Simulation summary

According to transition-state theory on optB88-vdW//r2SCAN+rVV10, the reaction OH* + tBuCOOH → O2CtBu* + H2O (tBuCOOH = pivalic acid) on amorphous SiO$_{2}$ film surface with an areal OH density of 4.1/nm² (in-plane cell area 1.45 nm², pressure of the gas 10 Pa) (remark: r2SCAN+rVV10 missed its lab check on sticking probabilities; one patch of a glass that a learned potential made; the saddle covers only part of the step; the slab has a lower form) has an activation energy for reaction out of the adsorbed state from the Arrhenius equation at 250 °C of 1.23 eV, a log10 of the rate constant from the adsorbed state in s⁻¹ at 250 °C of 0.6, a log10(k_−1/s⁻¹) for the reverse step at 250 °C of 7.6 and a log10 of the reaction probability at 250 °C of -4.8.
According to optB86b-vdW on r2SCAN geometries, Ni diffusion by exchange with a vacancy in WC (space group P$\bar{6}$m2) (W-site species + V_W pair, chemical-potential range cut off by elemental precipitation or spontaneous vacancies, stability against other compounds not imposed) (remark: the same calculation in r2SCAN missed its lab check; diffusion in real samples may be far faster) has an activation energy of diffusion with equilibrium vacancies, W-rich of 9.45 eV and an activation energy of diffusion with equilibrium vacancies, C-rich of 8.96 eV.
At the scalar-relativistic Hartree-Fock level, an isolated pair of neutral Br and Sr atoms (lowest electronic state found, relative to the separate atoms) (remark: not checked against measurements) shows a V(r = 0.7 Å) of 667.4 eV, a V(r = 0.8 Å) of 416.7 eV, a V(r = 0.9 Å) of 274.9 eV, a V(r = 1 Å) of 186.1 eV, a V(r = 1.1 Å) of 127.6 eV and a V(r = 1.2 Å) of 88.72 eV.
According to PBE0-D3(BJ) on r2SCAN+rVV10 geometries, one Ar atom in amorphous ZrO2 (at one cell's lowest site, centred 2.13 Å from the nearest atom of the undisturbed glass, closest contact Ar to O 2.62 Å) (remark: not checked against measurements; a learned potential made the glass) has a solution energy (relative to the free gas, negative if bound) of 1.25 eV.
At the DFT-r2SCAN level, an interstitial P atom (P$_\text{i}$) in Al$_{3}$Sc (space group Pm$\bar{3}$m) (lowest-energy site, P coordinated by 5 Al and 4 Sc, host Al pushed off lattice sites, P from PH$_{3}$ with H$_{2}$ released) (remark: not checked against measurements) shows an E$_{sol}$ (no ZPE) of 1.90 eV and a ZPE-corrected solution energy of 1.71 eV.
According to ωB97X-D3(BJ), the gas-phase reaction HfCp2Cl2 + Si(NH2)4 → Hf(NHSi(NH2)3)CpCl2 + CpH (second reactant: a molecular model of an amino group; surface modeled: silicon nitride) (remark: another of the model's groups binds in the highest saddle, which may lie too low) has an entropy of the singlet transition state relative to the separated reactants at 298 K and 1 bar of -198.0 J/(mol K) and a zero-point energy of the singlet transition state relative to the separated reactants of -6.4 kJ/mol.
At the rev-vdW-DF2//r2SCAN+rVV10 level, the reaction Cl(g) → Cl(surface) on Cl-adsorbed Al(100) (θ = 18.9 Cl/nm², initially adsorbate-free surface) (1.27 nm² supercell) (remark: r2SCAN+rVV10 missed its lab check; a rebuilt layer, which a real surface needn't reach) shows a cumulative average reaction energy up to this coverage, starting from zero of -3.52 eV.
At the DFT-HSE06 level, missing O atom near the interface of amorphous HfO$_{2}$ with amorphous In$_{3}$GaZn$_{2}$O$_{8}$ (5.1 Å from interface 1 on the amorphous HfO$_{2}$ side) (remark: one site in one model; shallow levels aren't counted; the defect moves or rebonds away from this site; a lower structure may be missing) shows a charge state stable throughout the band gap of amorphous In$_{3}$GaZn$_{2}$O$_{8}$ of 2 e.